Calculated properties

Q: What does HSE06+D3(BJ) give for Ga3SeS2 (P-1, No. 2)?
A: The bulk modulus B is 39 GPa.

Task: estimate the DFT (r2SCAN) result for LaCdSi (Cmcm).
Answer: unit cell dimension a 4.445 angstrom, cell length b 7.706 angstrom, lattice constant c 8.799 angstrom, mass density 6.158 g/cm^3, average nearest-neighbor distance 2.838 angstrom and average nearest-neighbor distance around La (CN = 12) 3.381 angstrom

Q: What does HISS give for InGa2AlN2As2 (Pm) (at 4 GPa)?
A: The theoretical band-gap energy is 0.0 eV.

Task: estimate the DFT (LDA) result for Nb4Pd (Fmmm, No. 69).
Answer: DOS near EF (about ±0.2 eV) 1.039 states/eV per atom

Task: estimate the hybrid DFT (HSE06) result for VAu (P4/nmm, No. 129).
Answer: volume per atom 15 Å³ per atom

Task: estimate the hybrid DFT (HSE06) result for RbCdCl3 (P63/mmc) (+1.5% biaxial strain in the (10-10) plane, other dimensions held).
Answer: theoretical band-gap energy 4.9 eV

Q: What does DFT (r2SCAN) give for InGa2AlN2P2 (Pm, No. 6)?
A: The mass density is 4.704 g/cm^3, the average nearest-neighbor distance is 2.108 angstrom, the unit cell dimension a is 6.230 angstrom, the cell length b is 3.549 angstrom, the lattice constant c is 6.237 angstrom and the cell angle beta (conventional cell) is 108.1 °.

Task: estimate the MGGAC result for InGa2Al2N5 (Imm2) (remark: doubtful).
Answer: hole eff. mass (directional harmonic avg.) 0.637 m0

Q: What does DFT-PBEsol give for Ga2Al5Sb7 (R3m, No. 160)?
A: The volume per atom is 29 Å³ per atom.

Q: What does r2SCAN-L give for Nb3Pd2 (I4/mmm, No. 139)?
A: The DOS near EF (about ±0.2 eV) is 0.765 states/eV per atom.

Task: estimate the hybrid DFT (HSE06) result for Pt5InP (P4/mmm, No. 123) (remark: doubtful: it includes the strain energy of another functional's geometry).
Answer: formation energy from the elements -0.6 eV per atom

Task: estimate the r2SCAN+rVV10 result for SrPb2F6 (Immm, No. 71) (remark: doubtful).
Answer: hole eff. mass (directional harmonic avg.) 3.207 m0

Task: estimate the DFT-PBEsol result for ZrIrP (P-62m, No. 189) (remark: doubtful).
Answer: electrical resistivity at 300 K 393 μΩ cm

Task: estimate the DFT (r2SCAN) result for PbSi5C6 (P-4m2, No. 115).
Answer: formation energy from the elements 0.0 eV per atom

Task: estimate the vdW-DF-cx result for La2AlSi2 (Immm, No. 71) (fixed La2InSi2 cell).
Answer: DOS near EF (about ±0.2 eV) 0.774 states/eV per atom

Q: What does DFT (r2SCAN) give for MoWGe4 (Cmmm, No. 65)?
A: The unit cell dimension a is 4.696 angstrom, the cell length b is 8.184 angstrom, the lattice constant c is 4.698 angstrom, the mass density is 10.49 g/cm^3 and the average nearest-neighbor distance is 2.666 angstrom.